First-principles data

a free-standing (100) film of 6 cation layers cut from antipolar orthorhombic (Pbca) HfO2, indexed on a 10.0 × 5.2 × 5.0 Å cell, with 2 H2O taken up on each face per 26 Å² cell by r2SCAN+rVV10 (remark: not checked against measurements) → distance between cation planes 1 and 2, counting inward from the surface (average of top and bottom faces) 2.298 Å, distance between cation planes 2 and 3, counting inward from the surface (average of top and bottom faces) 2.686 Å, distance between cation planes 3 and 4, counting inward from the surface (average of top and bottom faces) 2.302 Å